Calculations on C on Si's site next to interstitial Co in diamond cubic Si (Fd-3m) (net spin 2 μB at charge +1 and 1 μB at charge 0) with DFT-r2SCAN (remark: the pair isn't bound at some charges; one charge would lose its carrier to a band; from an extrapolated curve; such barriers missed their lab check, and real ones can be far lower) yield a classical capture barrier from the configuration-coordinate curves (electron capture at charge +1) of 0.26 eV, a Marcus capture barrier (electron capture at charge +1) of 0.39 eV, a classical capture barrier from the configuration-coordinate curves (hole capture at charge 0) of 0.06 eV and a Marcus capture barrier (hole capture at charge 0) of 0.06 eV.
With DFT-PBEsol, we obtain for the band of the Mo-O stretch of O bonded to Mo and Si (mixed with the Si-O stretch of O bonded to Mo and Si; one mode per cell) at the reacting site before the step O-MoCl4* + AlMe3 → O-MoMeCl3* + AlMe2Cl (earlier: MoCl5 binds at O-H and loses Cl as HCl) on hydroxylated (101) face of α-cristobalite SiO2 with 4.9 OH nm⁻² present as single silanols (computational cell 1.6 nm² in area) (remark: such values missed their lab check in r2SCAN+rVV10) a harmonic wavenumber of 949 cm-1.
With PBEsol ΔSCF on r2SCAN+rVV10 geometries, we obtain for a surface Ta atom (bonded to H and 10 Ta; level with the adsorbate-free surface's top heavy atom; one of 3 alike) beside reacted SiH3(NiPr2) (split into C6H14NSi (on Ta) and 3 × H (on Ta)) on bare Ta(110) (coverage 0.81 per nm²) (remark: its lab check passed, but had no case like this; other products may be lower) a core-level Ta 4f7/2 binding energy (from the Fermi level, calibrated to one measured line) of 21.85 eV and a core-level Ta 4f7/2 binding-energy shift (relative to the substrate's own line) of 0.29 eV.
With DFT-HSE06, we obtain for sodium substituting for zinc complexed with nitrogen substituting for oxygen in zincite (zinc oxide) (charge +2, spin 1, about C1 symmetry, nucleus: O with 4 Zn at 1.92 to 1.98 Å, 2.96 Å from the atom with the most spin) a principal ¹⁷O hyperfine value (smallest in size) of -1.45 MHz, a principal ¹⁷O hyperfine value (middle in size) of -1.77 MHz, a principal ¹⁷O hyperfine value (largest in size) of -6.18 MHz and a core-polarization part of the isotropic ¹⁷O hyperfine coupling of 1.17 MHz.
With HSE06-D3(BJ)//r2SCAN+rVV10, we obtain for the etch step (*Ge)2(*GeH)Ge(SH) + HBr(g) → (*Ge)2GeBr(SH) + *GeH2 (HBr breaking the Ge-Ge dimer bond) on germanium (100)-(2×1) whose dimers each hold one SH and one hydrogen, with all SH on the same side of the row (site Ge coordinated initially by S (2.26 Å) plus Ge (2.45, 2.46, 2.50 Å), 1.28 nm² surface cell) (remark: r2SCAN+rVV10 missed its lab check on barriers; a lower path may exist) an activation barrier (from the adsorbed state) of 1.31 eV, a transition-state energy (relative to the separated reactants) of 0.91 eV and a reverse barrier of 1.03 eV.
Calculations on an O atom (neighbours Zn at 1.84 Å (which has 3 O), Ga at 1.94 Å (5 O), In at 2.19 Å (6 O); 2.63 Å from the defect) at interstitial H (charge -1; as H on metal; nearest metals Zn at 1.8 Å, In at 2.0 Å, Zn at 2.0 Å, Ga at 3.1 Å and Zn at 3.6 Å) in a-In–Ga–Zn–O with cation ratio In:Ga:Zn = 1:3:2 with HSE06 on r2SCAN geometries (remark: such values missed their lab check; a learned potential made the glass; usually not the lowest form at this charge; includes a lasting rearrangement of the glass; the sign means little, as η is near 1) yield a quadrupole coupling C_Q of ¹⁷O of 4.05 MHz and a field-gradient asymmetry η of 0.99.
With PBEsol on HSE06 geometries, we obtain for Pd on Zr's site in monoclinic ZrO2 (P21/c) (charge +1, spin 1/2, about C1 symmetry, nucleus: Zr with 7 O at 2.04 to 2.30 Å, 4.78 Å from the atom with the most spin) (remark: not checked against measurements; a lower, rearranged state exists) a quadrupole coupling eQVzz/h of ⁹¹Zr of -27.6 MHz.
With DFT-HSE06, we obtain for a vacancy on the gallium sublattice complexed with indium substituting for gallium in α-gallium nitride (total magnetization (μB): 3 for q = 0, 2 for q = -1) (remark: the spin is unsure; such energies were too low in their lab check) a vertical emission energy if radiative (electron capture at charge 0) of 1.31 eV, a vertical photoionization energy (electron release from charge -1) of 2.35 eV, a vertical emission energy if radiative (hole capture at charge -1) of 0.86 eV and a vertical photoionization energy (hole release from charge 0) of 1.90 eV.